Q: What does r2SCAN give for Rb2SeBr4 [I4/mmm, no. 139] (+1% biaxial strain in the (110) plane)?
A: The lowest zone-center optical phonon frequency (negative if imaginary) is 27.44 cm-1, the mean electronic dielectric constant ε∞ is 3.157 and the mean long-wavelength refractive index is 1.777.